Mo3Ge2Sn (No. 156) | optB88-vdW (remark: doubtful: it includes the strain energy of another functional's geometry) | formation energy: 0.6 eV per atom